Simulation summary

[LAK] Ga-I, (100)-plane biaxial strain: -0.5%: average DOS within approximately ±0.2 eV of the Fermi level = 0.192 states/eV per atom, mean Fermi speed = 8.346 10⁵ m/s
[SevenNet-l3i5 (machine-learned potential)] Co2Pd in P-3m1: enthalpy of formation = 0.0 eV atom⁻¹
[r²SCAN] GaY2BN4 in Pm: effective mass of electrons = 0.90 m_0
[PBE] KScHg2F8 in Cm: mean distance d_avg of the 5 nearest atoms from the Hg site = 2.310 Å